First-principles data

| Compound | Space group | System | Theory | Calculated direct band gap [eV] |
|---|---|---|---|---|
| BeZnSe2 | P-4m2 | +2% uniaxial strain along [001], other dimensions held | B1WC | 3.222 |